Calculated properties

| compound | space group | method | result |
|---|---|---|---|
| tetragonal Cs₅Au₃F | I4/mcm, no. 140 | r2SCAN | cell volume per atom 41 A^3/atom |
| tetragonal ScRh₅Al₄ | P4/mmm, no. 123 | r2SCAN | formation energy from the elements -1.1 eV per atom |
| monoclinic PtAu₂Sn₂Sb₂ | C2/m, no. 12 | r2SCAN | reflectance at 450 nm 68 %; reflectance at 550 nm 66 %; reflectance at 633 nm 66 %; reflectance at 650 nm 66 % |
| monoclinic Hf₃Ga₂Al₄ | C2/m, no. 12 | r2SCAN | average imaginary part of the interband relative permittivity (800–2500 nm) 43 |